Computed values

Crystal, System, Method, Remark, Result
free-standing wurtzite (P6_3mc) GaN(10-10) slab with 6 cation layers, 3 adsorbed HF per face in a 2×1 cell (33 Å²), r²SCAN+rVV10, not checked against measurements, "cation interlayer relaxation Δd_1,2 vs. bulk (counted from the surface inward, top and bottom averaged) -0.2 %; cation interlayer relaxation Δd_2,3 vs. bulk (counted from the surface inward, top and bottom averaged) -0.1 %; cation interlayer relaxation Δd_3,4 vs. bulk (counted from the surface inward, top and bottom averaged) -0.1 %"
coherent epitaxial Al film on Fe(100), -, r²SCAN+rVV10, -, lattice mismatch strain with respect to the film's own fcc (100) (positive for a film in tension) 1.2 %
bare monoclinic ZrO2(-111), "C atom (bonded to H and 2 C) of intact adsorbed hexafluoroacetylacetone (enol), coverage 0.75 per nm²", PBEsol ΔSCF on r²SCAN+rVV10 geometries, "its lab check passed, but had no case like this; at best metastable, as a reacted form is lower", "C 1s BE (vs. E_vac of the adsorbate-free surface, one-point calibration to experiment) 289.53 eV"
rocksalt-TiC(001)/fcc-Ir(111) interface, "sequence from the lowest layer up, 11:16 near-coincidence of surface cells, strains within 1%, 4° rotation between one crystal's close-packed rows and the next's", DFT (r2SCAN), an idealized interface, interlayer spacing (between the lower TiC and the upper Ir) 2.09 Å; d_min(C–Ir) across the lower TiC/upper Ir interface 2.06 Å; d_min(Ti–Ir) across the lower TiC/upper Ir interface 2.49 Å